- La₂O₃(0001) (hexagonal, bare surface), ligand transfer O* + Hacac → O-H* + acac*, which hands acac to a top La atom (originally bonded to 6 O), 1.20 nm² cell: r2SCAN+rVV10 zero-point correction to the activation barrier from the adsorbed state -0.03 eV, ΔZPE‡ (separated reactants → TS) -0.02 eV, zero-point energy correction to the pre-reaction adsorption energy 0.01 eV, ZPE correction to the reaction energy (separated reactants → product) 0.01 eV
- pristine W(110) surface, reaction Ta(NMe2)5 → Ta(NMe2)4* + NMe2* (dissociative adsorption), 1.13 nm² cell: r2SCAN+rVV10 (remark: other bonds change too) zero point energy correction to the activation barrier from the path's start -0.01 eV, difference in zero-point energy between the transition state and the separated reactants -0.04 eV, ZPE correction to the reaction energy, separated reactants → product -0.04 eV
- bare TiC(100), etch step CCl4(g) → CCl3 (on 2 Ti) + Cl (on 1 Ti), where the CCl3 is held only through its Cl, with no bond from its C to the surface (CCl4 breaking its C-Cl bond), 1.21 nm² cell: r2SCAN+rVV10 zero-point correction to the activation barrier from the adsorbed state -0.04 eV, ΔZPE‡ (separated reactants → TS) -0.03 eV, zero-point energy correction to the pre-reaction adsorption energy 0.02 eV, ZPE correction to the reaction energy (separated reactants → product) -0.02 eV
- α-Al₂O₃(0001) hydroxylated to 15.3 bridging OH/nm², reaction O-ZrCl3* + H2O → O-ZrCl2(OH)* + HCl (co-reactant's ligand exchange; following O-H* + ZrCl4 → O-ZrCl3* + HCl; the grafted Zr is bonded to one O and two OH of the surface), 1.37 nm² cell: r2SCAN+rVV10 zero-point energy correction to the activation barrier from the adsorbed state -0.14 eV, zero-point vibrational energy (ZPVE) correction to the transition state energy with respect to the isolated reactants -0.05 eV, ZPE correction to E_ads (before reaction) 0.09 eV, zero-point energy correction to the reaction energy (separated reactants to separated products) -0.08 eV
- β-Si₃N₄(0001) surface with 6.0 OH groups and 6.0 NH groups per nm², etch step (*N)2(*NH)Si(OH) + HF(g) + H2O(g) → (*N)(*NH)SiF(OH) + *NH + H2O(g) (HF breaking the Si-N back bond (to *N), with H2O as the proton's relay), 1.50 nm² cell: r2SCAN+rVV10 (remark: the saddle covers only a later part of the step; the surface is metastable, as it has a lower form) ZPE correction to the activation energy from the adsorbed state 0.02 eV, zero-point correction to the barrier measured from the separated reactants 0.19 eV
- bare β-Ga2O3(010), ligand transfer O* + NbCl5 → O-NbCl4* + Cl*, which hands Cl to a top Ga atom (originally bonded to 3 O), 1.37 nm² cell: r2SCAN+rVV10 (remark: the surface is metastable, as it has a lower form) zero-point correction to the activation barrier from the adsorbed state 0.00 eV, ΔZPE‡ (separated reactants → TS) 0.03 eV, zero-point energy correction to the pre-reaction adsorption energy 0.03 eV
- α-cristobalite SiO2(101) with 4.9 NH2 per nm², etch step (*O)Si(OH)3 + H2O(g) → *OH + Si(OH)4(g) (H2O breaking the last Si-O back bond; once the site has reacted with 2 H2O), 1.63 nm² cell: r2SCAN+rVV10 (remark: the surface is metastable, as it has a lower form) ZPE correction to the activation energy from the adsorbed state -0.07 eV, zero-point correction to the barrier measured from the separated reactants 0.07 eV, ZPE correction to E_ads (before reaction) 0.14 eV, zero-point energy correction to the reaction energy from separated reactants to separated products 0.04 eV
- fluorinated (1̄11) surface of monoclinic HfO₂ with 18.3 F atoms per nm², ligand transfer F* + AlCl2(CH3) → Cl* + AlFCl(CH3), which hands Cl to a top Hf atom (originally bonded to 5 F and 3 O), 1.31 nm² cell: r2SCAN+rVV10 (remark: other bonds change too; the starting site has a lower form; the surface is metastable, as it has a lower form) zero-point correction to the activation barrier from the adsorbed state -0.01 eV, ΔZPE‡ (separated reactants → TS) 0.04 eV, zero-point energy correction to the reaction energy, from separated reactants to separated products 0.01 eV
- ScF₃(100) at its fivefold site, ligand transfer F* + TiCl4 → Cl* + TiFCl3, which hands Cl to a top Sc atom (originally bonded to 5 F), 1.62 nm² cell: r2SCAN+rVV10 zero-point correction to the activation barrier from the adsorbed state -0.01 eV, ΔZPE‡ (separated reactants → TS) 0.02 eV, zero-point energy correction to the pre-reaction adsorption energy 0.04 eV, zero-point energy correction to the reaction energy, from separated reactants to separated products 0.01 eV
- clean GaAs(110) under +3.0% biaxial strain, reaction PH3(g) → PH2* + H* (dissociative adsorption; PH2 goes to the Ga atom and H to the As atom) at two bonded surface atoms (bare Ga and bare As), 1.44 nm² cell: r2SCAN+rVV10 zero-point energy correction to the activation energy from the adsorbed state -0.11 eV, difference in zero-point energy between the transition state and the separated reactants -0.04 eV, ΔZPE_ads before reaction 0.07 eV, ZPE correction to the reaction energy, separated reactants → product 0.03 eV
- otherwise H-covered Si(001) with a (2×1) reconstruction, reaction SiCl4(g) → SiCl3* + Cl* (dissociative adsorption) at neighbouring atoms of two dimers in one row (bare Si and bare Si), 2.36 nm² cell: r2SCAN+rVV10 zero-point energy correction to the activation energy from the adsorbed state -0.02 eV, difference in zero-point energy between the transition state and the separated reactants -0.01 eV, ΔZPE_ads before reaction 0.01 eV, ZPE correction to the reaction energy, separated reactants → product 0.03 eV
- hydroxylated bixbyite In₂O₃(111) with 3.4×10¹⁴ cm⁻² bridging OH groups, reaction O-H* + WF6 → O-WF5* + HF (first ligand exchange), 1.78 nm² cell: r2SCAN+rVV10 (remark: other bonds change too) zero-point energy correction to the activation energy from the adsorbed state -0.08 eV, difference in zero-point energy between the transition state and the separated reactants 0.00 eV, ΔZPE_ads before reaction 0.09 eV, zero-point energy correction to the reaction energy from the separated reactants to the separated products -0.04 eV
- fluorinated anatase TiO₂(101) with 5.2 terminal and 5.2 bridging F per nm², etch step *TiF + *O + HF(g) + HF(g) → *TiF-F + *O-H + HF(g), where F is shared with Ti (HF splitting its H-F bond over TiF and O, with a second HF as the proton's relay), at a site with one Ti that starts bonded to O at 1.86, O at 1.93, O at 1.93, O at 1.96, O at 2.00 and F at 1.98 Å, 1.16 nm² cell: r2SCAN+rVV10 ZPE correction to the activation energy from the adsorbed state -0.08 eV, zero-point correction to the barrier measured from the separated reactants 0.06 eV, E_coads(with ZPE) − E_coads(without ZPE) for both molecules before reaction 0.14 eV, zero-point energy correction to the reaction energy from separated reactants to separated products 0.15 eV
- otherwise H-covered AlN(0001)-2×2 with N adatoms, reaction C2H5* + H* → C2H6(g) (recombinative desorption) at an adatom and the nearest rest atom (N-C2H5 and Al-H), 1.00 nm² cell: r2SCAN+rVV10 change in activation barrier due to zero-point energy -0.21 eV, zero-point vibrational energy (ZPVE) correction to the reaction energy for forming the separated products 0.04 eV
- F-Ge(110) surface with each top Ge atom singly terminated, etch step (*Ge)GeF3 + H2O(g) → *GeH + GeF3(OH)(g) (H2O breaking the last Ge-Ge back bond; once the site has reacted with 2 F2), 1.36 nm² cell: r2SCAN+rVV10 (remark: the saddle covers only a later part of the step) ZPE correction to the activation energy from the adsorbed state 0.00 eV, zero-point correction to the barrier measured from the separated reactants 0.13 eV
- clean GaN(101̄0) surface, reaction Ga(CH3)3(g) → Ga(CH3)2* + CH3* (dissociative adsorption; Ga(CH3)2 goes to the N atom and CH3 to the B atom) at two bonded surface atoms (bare B and bare N), 1.32 nm² cell: r2SCAN+rVV10 zero-point energy correction to the activation energy from the adsorbed state 0.00 eV, difference in zero-point energy between the transition state and the separated reactants 0.04 eV, ΔZPE_ads before reaction 0.04 eV, ZPE correction to the reaction energy, separated reactants → product 0.08 eV
- bare Cu2O(111), reaction InMe3 → InMe2* + Me* (dissociative adsorption), 1.24 nm² cell: r2SCAN+rVV10 (remark: a more strongly bound state lies off this path; the gas binds more strongly elsewhere, from where a barrier would be higher; the reference surface relaxed to a lower form; the surface rearranged as it relaxed) zero-point energy correction to the activation barrier from the adsorbed state -0.05 eV
- otherwise clean GaN(10-10), strained by −1.5% in its plane, reaction NH3(g) + CH3* → NH2* + CH4(g) (exchange with a surface group; the molecule's H atom bonds to the surface group's C atom, and the rest of the molecule stays on the surface) at a surface Ga atom, a neighbouring N bears H, 1.28 nm² cell: r2SCAN+rVV10 (remark: the saddle covers only a later part of the step) zero-point energy correction to the activation energy from the adsorbed state -0.15 eV, difference in zero-point energy between the transition state and the separated reactants -0.02 eV
- LiF(100), ligand transfer F* + Sn(CH3)4 → CH3* + SnF(CH3)3, which hands CH3 to a top Li atom (originally bonded to 5 F), 1.18 nm² cell: r2SCAN+rVV10 zero-point correction to the activation barrier from the adsorbed state -0.01 eV, ΔZPE‡ (separated reactants → TS) -0.02 eV, zero-point energy correction to the pre-reaction adsorption energy 0 eV, zero-point energy correction to the reaction energy, from separated reactants to separated products -0.06 eV
- clean InN(0001)-2×2 with In adatoms, reaction Si2H6(g) → SiH3* + SiH3* (dissociative adsorption; SiH3 goes to the In adatom and SiH3 to the In rest atom) at an adatom and the nearest rest atom (bare In and bare In), 1.30 nm² cell: r2SCAN+rVV10 (remark: its electronic state is in doubt; the surface has already gained unpaired spins) zero-point energy correction to the activation energy from the adsorbed state -0.11 eV, ΔZPE_ads before reaction 0.01 eV
- (001)-oriented tetragonal SrTiO₃ with a clean SrO-terminated surface, etch step CH3F(g) → CH3 (on 1 O) + F (on 2 Sr), with the surface's Ti-O parted (CH3F breaking its C-F bond), 1.21 nm² cell: r2SCAN+rVV10 zero-point correction to the activation barrier from the adsorbed state -0.07 eV, ΔZPE‡ (separated reactants → TS) -0.03 eV, zero-point energy correction to the pre-reaction adsorption energy 0.04 eV, ZPE correction to the reaction energy (separated reactants → product) 0.02 eV
- clean InP(110) surface, reaction AsH3(g) → AsH2* + H* (dissociative adsorption; AsH2 goes to the In atom and H to the P atom) at two top atoms that face each other across a trough (bare In and bare P), 1.47 nm² cell: r2SCAN+rVV10 zero-point energy correction to the activation barrier from the adsorbed state -0.10 eV, zero-point vibrational energy (ZPVE) correction to the transition state energy with respect to the isolated reactants -0.05 eV, ZPE correction to E_ads (before reaction) 0.05 eV, ZPE correction to the reaction energy, separated reactants to product 0.04 eV
- otherwise bare InAs(110), reaction Al(CH3)2* → AlCH3* + CH3* (decomposition of an adsorbed fragment; the group's CH3 moves to a surface In atom that is bonded to its site, and its Al atom bonds to a surface As atom that is two bonds from its site) at two bonded surface atoms (In-CH3 and As-Al(CH3)2), 1.57 nm² cell: r2SCAN+rVV10 (remark: the surface rearranged as it relaxed) zero point energy correction to the activation barrier from the path's start -0.01 eV, zero-point energy correction to the reaction energy 0.00 eV
- H/Si(110), reaction H* + H* → H2(g) (recombinative desorption) at two top atoms that face each other across a trough (Si-H and Ge-H), 1.25 nm² cell: r2SCAN+rVV10 change in activation barrier due to zero-point energy -0.09 eV, zero-point vibrational energy (ZPVE) correction to the reaction energy for forming the separated products -0.15 eV
- β-ZrF4(100) with one added ZrF4 unit, ligand transfer F* + AlCl3 → Cl* + AlFCl2, which hands Cl to the added Zr atom (originally bonded to 6 F), 1.54 nm² cell: r2SCAN+rVV10 zero-point correction to the activation barrier from the adsorbed state 0.01 eV, ΔZPE‡ (separated reactants → TS) 0.06 eV, zero-point energy correction to the pre-reaction adsorption energy 0.05 eV, zero-point energy correction to the reaction energy, from separated reactants to separated products 0.00 eV
- Re(0001) with 3.8 Br per nm² on its terrace, etch step *ReBr3 + *Br → ReBr4(g) (the Re is an adatom, and takes Br from the terrace), 1.05 nm² cell: r2SCAN+rVV10 (remark: a structure isn't fully relaxed; other bonds change too) change in zero-point energy from initial state to transition state -0.01 eV